Compound  Symmetry  Functional  Result
ZrCa2F8  I-42m  r2SCAN meta-GGA  m* of holes parallel to the (001) plane 13 m_e; effective hole mass along the crystallographic c axis 28 m_e
Tl6BrCl5  C2/m  r²SCAN+rVV10  volume per atom 32.8 Å³/atom